First-principles data

formula & system & theory & remark & result \\
\hline
m-ZrO2 & H in an interstitial position next to Y at the Zr position, charge -1, spin 1/2, about C1 symmetry, nucleus: Y with 7 O at 2.16 to 2.36 Å, part of the defect, 4.25 Å from the atom with the most spin & DD-PBE0 on HSE06 geometries & hardly checked against measurements for such a metal; this charge is never the stable one; the isotropic part lacks core polarization & isotropic ⁸⁹Y hyperfine coupling a -0.06 MHz; axial ⁸⁹Y hyperfine coupling b (A∥ = a + 2b) -0.03 MHz \\
adsorbate-free Co(0001) surface & ordered monolayer of the carboxylic acid C19H38O2 (R-COOH → RCOO* + ½ H2, R = octadecyl), 2-molecule cell, 5.44 molecules/nm² & rev-vdW-DF2 & this kind of calculation missed its lab check & monolayer thickness (from the uncoated surface's top atom to the molecules', not counting H) 23.7 Å \\
isolated gold adatom on the (111) surface of aluminum subjected to 1.5% tensile biaxial strain & - & r²SCAN+rVV10 & not checked against measurements & hopping diffusion barrier in the easiest direction 0.130 eV; barrier for exchange with a surface atom 0.538 eV \\
Hf(HN(CH3)2)(N(CH3)2)3N adsorbed on Hf/N-terminated HfN(100) & - & RPBE//rev-vdW-DF2 & the same calculation in rev-vdW-DF2 missed its lab check & formation energy (against Hf(s), CH4(g), NH3(g) and H2(g)) 6.62 eV \\